Simulation summary

crystal, symmetry, case, theory, result
tetragonal K5AuI4, I4/mmm, -, r2SCAN+rVV10, E_form -1.38 eV atom⁻¹
tetragonal Sr2MnHfO6, I4/m, element: Mn, PBEsol+U+V (U and V by linear response), Eg (PBEsol+U+V) 2.06 eV